DFT results

The Al–Li complex (AlGa–LiGa) in beta-gallium(III) oxide (charge -1, spin 1/2, on the Ga site with 4 O at a mean 1.84 Å and the Ga site with 6 O at a mean 2.00 Å, about C1 symmetry, nucleus: Ga with 6 O at 1.84 to 2.15 Å, 4.28 Å from the atom with the most spin) was studied in r²SCAN on HSE06 geometries (remark: the isotropic part lacks core polarization; in a test radical the isotropic part was over 25% off the all-electron value), where its isotropic hyperfine parameter a(⁶⁹Ga) equals -8.26 MHz and its dipolar hyperfine coupling T(⁶⁹Ga) (A∥ = A_iso + 2T) equals 0.23 MHz.

Within DD-PBE0 on HSE06 geometries, the Ga–C complex (Ga_Si–C_i) in 4H-silicon carbide (4H polytype, charge 0, spin 1/2, on the quasi-cubic site of Si, about Cs symmetry, nucleus: Ga with 5 C at 1.96 to 2.21 Å, part of the defect, 2.2 Å from the atom with the most spin) (remark: the isotropic part lacks core polarization) is found to have an isotropic hyperfine parameter a(⁶⁹Ga) of -6.63 MHz and a dipolar hyperfine coupling T(⁶⁹Ga) (A∥ = A_iso + 2T) of -1.36 MHz.

Within HSE, B on Ga's site next to Ca on Ga's site in wurtzite GaN in P63mc (charge 0, spin 1/2, about Cs symmetry, nucleus: Ga with 4 N at 1.88 to 1.96 Å, 1.96 Å from the atom with the most spin, mean of 2 alike) (remark: the isotropic part lacks core polarization) is found to have an isotropic hyperfine parameter a(⁶⁹Ga) of -96.7 MHz and a dipolar hyperfine coupling T(⁶⁹Ga) (A∥ = A_iso + 2T) of -0.90 MHz.

The Ga–Ga complex (GaAs–GaAs) in gallium arsenide (charge +1, spin 1/2, about Cs symmetry, nucleus: Ga with 5 Ga at 2.38 to 2.91 Å, part of the defect, 2.91 Å from the atom with the most spin) was studied in r²SCAN on HSE06 geometries (remark: the ground state is unsure; the isotropic part lacks core polarization; in a test radical the isotropic part was over 25% off the all-electron value), where its isotropic hyperfine parameter a(⁶⁹Ga) equals 6.66 MHz and its dipolar hyperfine coupling T(⁶⁹Ga) (A∥ = A_iso + 2T) equals -3.31 MHz.

Within DD-PBE0 on HSE06 geometries, substitutional Sb on the Ga site (SbGa) in gallium phosphide (charge -1, spin 1/2, about C3v symmetry, nucleus: Ga with 4 P at 2.36 Å, 8.34 Å from the atom with the most spin, mean of 3 alike) (remark: the isotropic part lacks core polarization) is found to have an isotropic hyperfine parameter a(⁶⁹Ga) of 40.7 MHz and a dipolar hyperfine coupling T(⁶⁹Ga) (A∥ = A_iso + 2T) of 1.30 MHz.

Ga on Sn's site next to interstitial H in rutile SnO2 in P42/mnm (charge +1, spin 1/2, about C1 symmetry, nucleus: Ga with 6 O at 1.88 to 2.25 Å, part of the defect, 2.25 Å from the atom with the most spin) was studied in PBEsol on HSE06 geometries (remark: the isotropic part lacks core polarization), where its isotropic hyperfine parameter a(⁶⁹Ga) equals -27.0 MHz and its dipolar hyperfine coupling T(⁶⁹Ga) (A∥ = A_iso + 2T) equals 0.26 MHz.

Within PBEsol on HSE06 geometries, the Ga–Li complex (GaZn–LiZn) in IGZO in P2/m (Ga and Zn ordered in rows, charge +1, spin 1/2, about C1 symmetry, nucleus: Ga with 4 O at 1.83 to 1.88 Å, 2.65 Å from the atom with the most spin) (remark: the isotropic part lacks core polarization) is found to have an isotropic hyperfine parameter a(⁶⁹Ga) of -23.0 MHz and a dipolar hyperfine coupling T(⁶⁹Ga) (A∥ = A_iso + 2T) of -0.24 MHz.